{"compound": "CsTaN2", "space_group": "I-42d, No. 122", "system": "face: (1 0 0)", "method": "r2SCAN+rVV10", "surface energy of the lowest termination of (100) [J/m²]": 1.18}